When Cd<sub>2</sub>GeTe<sub>4</sub> [I-4] is calculated with r2SCAN+rVV10, the bulk modulus K is 32 GPa. We ran r2SCAN on YBiSc2B4O12 [P-1] and found that its bulk modulus K is 156 GPa. We ran r2SCAN on zinc-blende aluminum nitride and found that its bulk modulus K is 210 GPa. In the lab, AlN (wurtzite, P63mc) shows a bulk modulus of 210.1 GPa (Brillouin scattering). When MgMn<sub>2</sub>Si<sub>4</sub>O<sub>12</sub> [P-1] is calculated with r2SCAN+U+rVV10, the bulk modulus K is 66 GPa. We ran r2SCAN on NbMoAs<sub>2</sub>S<sub>4</sub> [P2<sub>1</sub>/c] and found that its bulk modulus K is 36 GPa. When CsTeOF<sub>5</sub> [P1] is calculated with r2SCAN, the bulk modulus K is 14 GPa. When LiSrCaMg<sub>2</sub>ScN<sub>4</sub> [P2<sub>1</sub>/m] is calculated with r2SCAN, the bulk modulus K is 100 GPa. When K<sub>2</sub>ZnS<sub>2</sub> (potassium zinc sulfide) [Ibam] is calculated with r2SCAN, the bulk modulus K is 29 GPa. When SrPd<sub>2</sub>As<sub>2</sub> (strontium palladium arsenide) [P4/mmm] is calculated with r2SCAN, the bulk modulus K is 75 GPa. We ran r2SCAN on ZrNb2N3 [P63/mmc] and found that its bulk modulus K is 303 GPa. We ran LDA on ScPdSn [F-43m] and found that its bulk modulus K is 114 GPa. We ran r2SCAN on ordered Al<sub>2</sub>PI<sub>1.625</sub>Br<sub>1.375</sub> [P1] and found that its bulk modulus K is 17 GPa. We ran r2SCAN+D4 on Hg<sub>3</sub>Bi<sub>2</sub>Sb<sub>2</sub> (mercury bismuth antimonide) [R-3m] and found that its bulk modulus K is 28 GPa. When Ti4KSiO2Te2 [P4/mmm] is calculated with r2SCAN, the bulk modulus K is 71 GPa. When Rb<sub>2</sub>K<sub>4</sub>Mg<sub>3</sub>Si<sub>3</sub>Te<sub>6</sub>Se<sub>6</sub> [Cmm2] is calculated with r2SCAN+rVV10, the bulk modulus K is 24 GPa. When Ca<sub>3</sub>NF<sub>3</sub> [Pm-3m] is calculated with r2SCAN, the bulk modulus K is 82 GPa. When Ni<sub>8</sub>Al<sub>2</sub>Si (nickel aluminum silicide) [Cmmm] is calculated with r2SCAN, the bulk modulus K is 211 GPa. We ran r2SCAN on Nb2CP [P63/mmc] and found that its bulk modulus K is 233 GPa. When K2H2C(OH)2 [P-1] is calculated with r2SCAN+rVV10, the bulk modulus K is 20 GPa. We ran r2SCAN on Cu2In3Sn [Fmm2] and found that its bulk modulus K is 74 GPa. We ran r2SCAN on TlCa<sub>2</sub>Mo<sub>2</sub>ReO<sub>12</sub> [I4<sub>1</sub>/a] and found that its bulk modulus K is 59 GPa. We ran r2SCAN+U on CaNiP2O7 [P-1] and found that its bulk modulus K is 87 GPa. We ran r2SCAN on W<sub>5</sub>Ge<sub>3</sub> (tungsten germanide) [P4/nmm] and found that its bulk modulus K is 245 GPa. When Na<sub>3</sub>Li<sub>2</sub>NbO<sub>4</sub>(O<sub>2</sub>) [C2/c] is calculated with r2SCAN, the bulk modulus K is 53 GPa. We ran r2SCAN on AgHgVO<sub>4</sub> (silver mercury vanadium oxide) [C2/c] and found that its bulk modulus K is 60 GPa. When Pd<sub>2</sub>AuTl intermetallic [P4/mmm] is calculated with r2SCAN, the bulk modulus K is 138 GPa. When SrLa<sub>2</sub>Cu<sub>2</sub>O<sub>7</sub> (strontium lanthanum copper oxide) [I4mm] is calculated with r2SCAN, the bulk modulus K is 162 GPa. When lutetium oxyselenide (Lu<sub>2</sub>O<sub>2</sub>Se) [I4/mmm] is calculated with r2SCAN+rVV10, the bulk modulus K is 101 GPa. We ran r2SCAN+rVV10 on BaLa2O4 [P3m1] and found that its bulk modulus K is 108 GPa. We ran r2SCAN+rVV10 on Nb<sub>2</sub>O<sub>3</sub>(SO<sub>4</sub>)<sub>2</sub> [R32] and found that its bulk modulus K is 43 GPa. We ran r2SCAN+rVV10 on HgAl<sub>2</sub>Se<sub>2</sub> (mercury aluminum selenide) [P-6m2] and found that its bulk modulus K is 26 GPa. We ran r2SCAN on Gd<sub>12</sub>Al<sub>17</sub>Si<sub>3</sub>O<sub>45</sub>N<sub>3</sub> [P1] and found that its bulk modulus K is 185 GPa.